- 4H-silicon carbide, complex of aluminum at the silicon position and a missing carbon atom, 4H polytype, charge 0, spin 1/2, on the hexagonal site of C and the quasi-cubic site of Si, about Cs symmetry, nucleus: Si with 4 C at 1.88 to 1.89 Å, 3.04 Å from the atom with the most spin, mean of 2 alike: DD-PBE0 on HSE06 geometries (remark: the isotropic part lacks core polarization) isotropic hyperfine interaction with the ²⁹Si nucleus -21.8 MHz, ²⁹Si dipolar hyperfine coupling T (A∥ = a_iso + 2T) -1.88 MHz
- gas-phase reaction SiCl3(CH2CH2CH3) + Si(NH2)4 → Si(NH2)3(NHSiCl2(CH2CH2CH3)) + HCl, second reactant: a molecular model of an amino group; surface modeled: silicon nitride: ωB97M-V//ωB97X-D3(BJ) κ_Eck at 100 °C for the highest-lying TS 1, κ_Eck at 200 °C for the highest-lying TS 1, κ_Eck at 300 °C for the highest-lying TS 1, κ_Eck at 400 °C for the highest-lying TS 1
- amorphous InGaZnO4, Zn atom (neighbours O at 1.91, 1.97 and 2.03 Å; H at 1.67 Å; nearest metal Ga at 3.08 Å; 1.58 Å from the defect) at an O vacancy holding one H (charge -1; as H on metal; the missing O was bonded to 2 In, 1 Ga and 1 Zn; nearest metals Zn at 1.6 Å, Ga at 2.2 Å, In at 2.4 Å, Ga at 3.1 Å and In at 3.3 Å): LAK on r2SCAN geometries (remark: such values missed their lab check; a learned potential made the glass; metals trap two of the electrons, and in HSE06 such forms are almost never as stable as charge +1) nuclear quadrupole coupling constant C_Q of ⁶⁷Zn 13.3 MHz, η_Q 0.57
- gaseous Pd(OH)2⁺, cation of: dihydroxopalladium: ωB97M-V//ωB97X-D3(BJ) multiplicity of the electronic ground state 4
- vapor-phase elimination of atomic I from SnH2I2 to give SnH2I: B2GP-PLYP-D3(BJ)//ωB97X-D3(BJ) (remark: not checked against measurements) BDE at 0 K 2.68 eV
- ZrO2 in the polar orthorhombic phase (space group Pca2_1, No. 29) with uncompensated V_O on 6.25% of O sites, stress-free conditions, Zr32O60 computational cell, concerted polarization reversal of the whole cell via the tetragonal state: r²SCAN (remark: the same calculation in r2SCAN+rVV10 missed its lab check; probably an upper bound; real films switch at far lower fields) intrinsic coercive field for forward switching, from the steepest slope of the energy path 10.6 MV/cm, intrinsic switching field from the maximum slope of the energy path, backward 10.8 MV/cm
- p(2×2) asymmetric-dimer reconstruction of clean Si(100), Cl atom (bonded to Si of the surface; one of 2 alike) of reacted MoOCl4 (split into Cl2MoO (on Si) and 2 × Cl (on Si)), adsorbate coverage of 0.85 per nm²: r2SCAN+rVV10 (remark: other products may be lower) chlorine–silicon bond distance to the surface 2.07 Å, Δz above the uppermost heavy atom of the adsorbate-free surface 1.6 Å
- AlN(0001) with three NH2 and one NH3 per four outermost Al atoms, one on each, surface N atom (bonded to H and Al, and to C of the adsorbate; accepting 2 H bonds from N, donating an H bond to N; level with the adsorbate-free surface's top heavy atom; one of 2 alike) beside reacted hexafluorobutadiene (split into C4HF5 (with H from the slab, on N) and F (with no bond to the surface)), adsorbate coverage of 1.00 per nm²: r2SCAN+rVV10 (remark: the slab has an unscreened polarization field; other products may be lower) length of the N–H bond 1.04 Å, length of the N–Al bond 1.86 Å, surface–adsorbate N–C bond length 1.37 Å, smallest hydrogen–acceptor separation in hydrogen bonds donated to this atom by nitrogen 2.27 Å, H···N distance of the donated hydrogen bond 2.00 Å
- HZO in Pc, carbon at the oxygen position, polar orthorhombic phase, Hf and Zr in alternate (001) planes, charge +3, spin 1/2, on the O site with 2 Hf and 2 Zr at a mean 2.19 Å, about C1 symmetry, nucleus: O with 1 C at 1.38 Å, 2 Zr at 2.16 to 2.48 Å and 1 Hf at 2.29 Å, 1.38 Å from the atom with the most spin: DD-PBE0 on HSE06 geometries ¹⁷O Fermi contact term -8.69 MHz, axial component of the ¹⁷O hyperfine tensor, (A∥ − A_iso)/2 -15.4 MHz, ¹⁷O C_Q -6.57 MHz, Voronoi spin population of the atom 0.091 electrons
- the reaction Al(CH3CH(CH2)CH3)3Cl* + RuCl(CO)3* → Al(CH3CH(CH2)CH3)2Cl* + Ru(CH3CH(CH2)CH3)Cl(CO)3* on Al-terminated RuAl(100): rev-vdW-DF2 (remark: this method missed its lab check; a much lower path may exist) transition-state energy relative to the separately adsorbed reactants 1.99 eV
- Ge(100)-p(2×2) (bare surface, buckled dimers), SiHCl3 adsorbed, slab cell with a surface area of 1.28 nm²: r2SCAN+rVV10 molecular ΔE_ads (negative for binding) -0.48 eV
- ZrO2:Sr (Pca2₁, 6.25% cation-site substitution, 3.12% of O sites vacant for charge balance), fully relaxed Zr30Sr2O62 supercell, one special quasi-random structure: r2SCAN+rVV10 (remark: not checked against measurements) B_VRH 191 GPa, Hill-averaged shear modulus 93 GPa
- scission of surface-bound CCHCHCC into surface-bound CHCHCC and a carbon adatom on the Al/Co termination of CoAl(110): r2SCAN+rVV10//rev-vdW-DF2 (remark: not checked against measurements; the slab's lower magnetic state isn't used) energy change of the surface reaction, each species adsorbed on its own 0.58 eV
- Si–Ge bond oxidation by peracetic acid in water (SiF3–GeH3 cluster model of SiGe), 3 additional explicit water molecules, 1 M etchant, stepwise oxidation: PBE0-D3(BJ)/SMD//B3LYP-D4 (remark: this method missed its lab check) relative Gibbs energy of the pre-reactive complex (25 °C, separated reactants as zero) 31.4 kJ/mol, first transition-state free energy with respect to infinitely separated reactants (silicon–oxygen bond formation and hydrogen transfer, 25 °C) 35.6 kJ/mol, ΔG(separated reactants → intermediate adduct) at 25 °C 24.8 kJ/mol, ΔG(TS2) vs. separated reactants (Ge–O forming, Si–Ge and O–O breaking, H transfer, 25 °C) 35.0 kJ/mol, relative Gibbs energy of the post-reaction complex (25 °C, separated reactants as zero) -435.5 kJ/mol
- lanthanum-doped Al0.75Sc0.25N, hexagonal BN-like polymorph with planarity enforced, 16.7% cation-site doping, on a wurtzite-phase (0001) template at -2% epitaxial strain, single quasirandom Al28Sc12La8N48 supercell: r2SCAN+rVV10 effective CN of Al 3.5, average bond distance of Al to its bonded neighbors 1.854 Å, effective CN of La 3.8, average bond distance of La to its bonded neighbors 2.361 Å, effective CN of Sc 4.0, average bond distance of Sc to its bonded neighbors 2.079 Å
- the gas-phase protolysis SiHCl3 + CH3CH(CH3)OH → SiCl3OCH(CH3)2 + H2: r2SCAN-D4//ωB97X-D3(BJ) (remark: the same calculation in ωB97M-V missed its lab check on activation energies) enthalpic barrier at 298 K from infinitely separated reactants along the singlet reaction path 93.6 kJ/mol
- amorphous Si3N4 with 4.3 NH2 and 4.3 NH per nm², Cl atom (bonded to Si; accepting an H bond from N; Cl-Si 2.08 Å; one of 2 alike) of intact adsorbed SiHCl3, coverage 0.86 per nm²: r2SCAN ΔSCF on r2SCAN+rVV10 geometries (remark: not checked against measurements; one small patch, and a learned potential made the glass; the surface is metastable, as it has a lower form) Cl 2p3/2 binding energy shift relative to Cl bonded to Si in gas-phase SiHCl3 -2.64 eV, initial-state Cl 2p3/2 chemical shift referenced to Si-bonded Cl in the free SiHCl3 molecule -1.42 eV, electronic relaxation part of the chlorine 2p3/2 XPS shift, referenced to Cl attached to Si in SiHCl3 vapour -1.22 eV
- amorphous SiO2 with 4.1 OH per 100 Å² of surface, reaction O-H* + Ru(PhEt)(Et-chd) → O-Ru(PhEt)(Et-chd·H)* (Ru(PhEt)(Et-chd) = (1-ethyl-1,4-cyclohexadiene)(ethylbenzene)ruthenium) at a full inhibitor layer of acetic acid (bound by AcOH + OH* → C2H3O2* + H2O; 3.4 per nm²), less one molecule per cell,, slab cell with a surface area of 1.45 nm²: HSE06-D3(BJ)//r2SCAN+rVV10 (remark: not checked against measurements; a spectator ligand has slipped on or left its metal; an unconfirmed saddle; one patch of a glass that a learned potential made; the slab has a lower form) saddle-point energy relative to the isolated reactants 0.97 eV, E_TS(inhibited) − E_TS(uninhibited), each at its best site 1.77 eV
- gaseous RuF2Cl2, name: dichlorodifluororuthenium: r2SCAN-D4//ωB97X-D3(BJ) (remark: a ground state's spin is unsure) relative electronic energy of the quintet state (triplet = 0) -0.23 eV, electronic energy of the singlet state with respect to the triplet state 0.19 eV
- ligand exchange [Ni(H2O)6]²⁺ + C9H6NO⁻ ⇄ [Ni(C9H6NO)(H2O)4]⁺ + 2 H2O in aqueous medium, ligand, in any protonation state: 8-hydroxyquinolinate: ωB97M-V/C-PCM//B3LYP-D4 with no outer waters (remark: the same calculation in ωB97M-V/SMD missed its lab check) common logarithm of the equilibrium binding constant at 25 °C 23.7
- reaction Ti(N(CH3)2)3(Cp)* → Ti(N(CH3)2)2(Cp)* + N(CH3)2* on Al-terminated Al3Ti(110): RPBE//rev-vdW-DF2 transition-state energy referenced to the vapor-phase reactant 1.48 eV
- alpha-aluminum fluoride, germanium at the aluminum position, growth conditions chosen to minimise the dopant's formation energy, chemical potentials of -0.94 eV (Ge) and -6.7 eV (Al) referenced to the elements: r2SCAN with HSE06 band edges (remark: not checked against measurements) E_f(q = +1, E_F = E_VBM) -4.85 eV, E_f(q = 0, E_F = E_VBM) 1.74 eV, E_f(q = -1, E_F = E_VBM) 8.26 eV, energy of defect formation with the Fermi level at the gap centre 0.40 eV
- copper dialuminide in I4/mcm, F at a vacancy trap on the Al sublattice, F coordinated by 2 Al, vacancy formation energy included, F referenced to gas-phase F2 and removed Al to elemental Al: PBEsol on rescaled r2SCAN geometries (remark: not checked against measurements) solution energy without ZPE correction -1.98 eV, solution energy E_sol with r²SCAN ZPE -1.96 eV
- cubic dysprosium oxide, tungsten at an interstitial site: DD-RSH-CAM shortest W–O separation, defect charge 0 2.27 Å
- AlH3(N(CH3)3) adsorbed on Al/Ni-terminated NiAl(110) precovered with 1.2 acac per nm², 1.64 nm² cell, acac: acetylacetonate: optB88-vdW//rev-vdW-DF2 (remark: the same calculation in rev-vdW-DF2 missed its lab check on clean surfaces; the clean surface's cell may differ in width) adsorption energy relative to that on the clean surface (positive = destabilized) -0.02 eV
- HfCp(NMe2)3 adsorbed on bare bixbyite Y2O3(111), associative (non-dissociative) adsorption at 0.52 nm⁻²: rev-vdW-DF2//r2SCAN+rVV10 (remark: not checked against measurements) binding energy to the surface (negative if bound) -2.35 eV
- tetragonal molybdenum disilicide, yttrium at the molybdenum position: r²SCAN (remark: not checked against measurements) P_min, lowest principal value of the elastic dipole tensor P_ij (P > 0 for expansion) 17.2 eV, P_2, elastic dipole tensor eigenvalue with P_1 ≤ P_2 ≤ P_3 (positive for expansion) 17.2 eV, highest principal component of the elastic dipole tensor, P_max (positive for expansion of the host) 25.9 eV
- gas-phase reaction Si(CH3)3(NHSi(CH3)3) + Si(O)(OSiH3)2 → Si(CH3)3(NHSi(OSiH3)2(OSi(CH3)3)), second reactant: a molecular model of a silanone, which is an Si=O; surface modeled: silica: PBE0-D3(BJ)//ωB97X-D3(BJ) (remark: not checked against measurements) ΔH_rxn at 298 K -341.6 kJ/mol
- gas-phase dissociation SiMe(OMe)2 → Si(OMe)2 + CH3: r2SCAN-D4//ωB97X-D3(BJ) (remark: not checked against measurements) BDE at 0 K 1.79 eV
- amorphous SiCN:H dielectric whose H atomic fraction is 39% (represented by Si36N22C28H54), reaction Si-C + HBr → Si-Br + H-C of one molecule with one Si-C bond, at one 1.87 Å bond picked for a low product, with the attacked Si bonded to 1 H, 1 N and 2 C, and the leaving C to 4 Si at angles of 104°, 108° and 129° to the bond: PBE0-D3(BJ) on r2SCAN+rVV10 geometries (remark: barely checked against measurements; the glass is a bond-switching model; probably about 0.2 eV too low, to judge by coupled cluster on molecules; the highest of 2 saddles) TS energy (relative to the isolated molecule and bare glass) 0.83 eV, E_a (from the molecule's lowest state next to the bond) 1.30 eV
- single Ru adatom on the W(110) surface alloy with 25 at.% Ga in the outermost layer: PBEsol (remark: the same calculation in r2SCAN+rVV10 missed its lab check on metal adatoms; the added element's arrangement is assumed) E_b of the adatom relative to the free atom (negative = bound) -7.062 eV
- a-In–Ga–Zn–O with cation ratio In:Ga:Zn = 2:1:2, In atom (bonded to 5 O; 3.33 Å from the defect) at an O vacancy holding one H (charge -1; as H on metal; the missing O was bonded to 2 Ga and 1 Zn; nearest metals Zn at 1.7 Å, Ga at 1.8 Å, Ga at 2.6 Å, Zn at 2.9 Å and In at 3.2 Å): r²SCAN (remark: such values missed their lab check, which had only other elements; a learned potential made the glass; it may ionize in a larger cell; metals trap two of the electrons, and in HSE06 such forms are almost never as stable as charge +1; includes a lasting rearrangement of the glass) ¹¹⁵In NQCC (C_Q) -198 MHz, η_Q 0.89